HSE run on Cd2ZrF8·6H2O in C2/c finished: theoretical minimum vertical gap between the valence and conduction bands = 6.75 eV, theoretical band gap including spin-orbit coupling = 6.70 eV
r²SCAN run on Fr2NaGdF6 in Fm-3m finished: net magnetization = 0.42 T
r²SCAN run on La2CoAgC in P4/mmm finished: elastic shear modulus = 38.5 GPa, modulus of elasticity in tension = 100 GPa, Poisson's ratio ν = 0.30, crystal density = 7.10 g cm⁻³, bulk modulus B = 83.9 GPa, elastic anisotropy index Aᵁ = 1.8
r2SCAN+rVV10 run on TlS2O6F2 in P-3 finished: splitting between the top valence band and the next same-spin band = 1.38 eV
r2SCAN+rVV10 run on Y6Bi3SbSe2 in C2/m finished: interband ε2 at 3 eV = 11, interband ε2 at 5 eV = 9.4
r²SCAN run on Hf3TiC2As2 in P3m1 finished: product of resistivity and electron mean free path along the least favourable axis = 40.6 ×10⁻¹⁶ Ω m²
r²SCAN run on W2N3 in P31 finished: formation energy from the elements = -0.56 eV atom⁻¹
r²SCAN run on Ba2Zn4Ga3Sn in P-4m2 finished: gallium 4p occupation number per atom = 3.1, centroid of the occupied Ga 4p PDOS (EF = 0) = -2.14 eV, tin 5s occupation number per atom = 1.6, centroid of the occupied Sn 5s PDOS (EF = 0) = -7.23 eV, tin 5p occupation number per atom = 3.4, centroid of the occupied Sn 5p PDOS (EF = 0) = -2.74 eV